| Crystal | Case | Theory | Remark | Arrhenius activation energy at 250 °C, relative to the adsorbed state [eV] | log k (base 10, k in s⁻¹) for the surface reaction from the adsorbed state at 250 °C | Common logarithm of the rate coefficient for the reverse process (per second) at 250 °C | log10 γ (γ = reaction probability per collision) at 250 °C |
|---|---|---|---|---|---|---|---|
| TiN(111) with a full O overlayer on the next-layer N sites, a third of it H-terminated, carrying O-WF5* from WF6 + O-H* → O-WF5* + HF | reaction WF5* + H2 → WHF4* + HF, 0.93 nm² cell, gas at 10 Pa | transition-state theory on rev-vdW-DF2//r2SCAN+rVV10 | not checked against measurements | 1.92 | -8.7 | 6.0 | -21.0 |